Calculated properties

Compound	System	Method	Zr-F distance (bond that the reaction breaks) [Å]	Zr-F Mayer bond order (bond that the reaction breaks)	Si-I distance (bond that the reaction breaks) [Å]	Si-I Mayer bond order (bond that the reaction breaks)	Zr-I distance (bond that the reaction forms) [Å]	Zr-I Mayer bond order (bond that the reaction forms)
product adduct in the gas-phase ligand-exchange reaction of ZrF4 with SiH2I2 to give ZrF3I and SiH2FI	spin singlet	ωB97X-D3(BJ)	2.41	0.16	3.65	0.05	2.72	0.97